amorphous SiO2 with 4.1 Si-CH3 groups/nm², C atom (in C4F5; bonded to 3 C) of reacted hexafluorobutadiene (split into C5H3F5 (with CH3 from the slab, with no bond to the surface) and F (on Si)), coverage 0.69 per nm²
functional: HSE06 ΔSCF on r2SCAN+rVV10 geometries
remark: its lab check passed, but had no case like this; one small patch, and a learned potential made the glass; other products may be lower
C 1s XPS peak position on a binding-energy scale zeroed at the adsorbate-free surface's vacuum level and calibrated with one measured line: 291.59 eV